First-principles data

Sn<sub>2</sub>TiPb<sub>3</sub>O<sub>9</sub> (P3m1), indium on the lead site (site 3 of 3), site fraction 1/6 by r²SCAN → lattice constant a 5.712 Å, lattice constant c 7.075 Å, mean distance from the doped site to its 3 nearest neighbours 2.321 Å, change in volume per atom -0.114 %
Ta2InSe2S2 (Imm2), (100) surface, 5.1 Å film by DFT-LDA → density of states within about 0.2 eV of the Fermi level 0.425 states/eV per atom
Ta<sub>2</sub>FeBa<sub>3</sub>O<sub>9</sub> (P-3m1), neutral barium vacancy (site 1 of 2), 30-atom host supercell, chemical potentials taken from the elemental phases by WC (remark: doubtful: it includes the strain energy of another functional's geometry) → formation energy 6.1 eV
CuPtO<sub>2</sub> (R-3m) by PET-MAD-S 1.6 (machine-learned potential) → volume 11 Å³ per atom